First-principles data

Q: What does PBE barriers and bonds in kinetic Monte Carlo give for Ag on Ag(100) at +2% strain, at 410 K and 100 ML/s?
A: The log10 of the islands per cm² is 12.75 and the seed left bare at 1 ML is 5.30 %.

Task: estimate the PBE barriers and bonds in kinetic Monte Carlo result for Cu on Pd(100) at −2% strain, at 470 K and 0.65 ML/s.
Answer: log10 of the islands per cm² 12.22 and seed left bare at 1 ML 0.447 %

Task: estimate the PBE barriers and bonds in kinetic Monte Carlo result for Rh-on-Rh(100) growth (substrate temperature 670 K, deposition rate 0.5 ML/s).
Answer: log10 of the islands per cm² 12.32 and seed left bare at 1 ML 7.09 %

Task: estimate the PBE barriers and bonds in kinetic Monte Carlo result for gold deposited at 0.001 monolayers per second on the (100) surface of palladium held at 280 K and +2% strain.
Answer: log10 of the islands per cm² 12.78 and seed left bare at 1 ML 2.43 %

Q: What does PBE barriers and bonds in kinetic Monte Carlo give for Pd/Rh(100) (T = 425 K, F = 0.5 ML/s)?
A: The log10 of the islands per cm² is 12.73 and the seed left bare at 1 ML is 16.7 %.

Task: estimate the PBE barriers and bonds in kinetic Monte Carlo result for Pd on Pd(100), at 445 K and 0.5 ML/s.
Answer: log10 of the islands per cm² 12.64 and seed left bare at 1 ML 11.1 %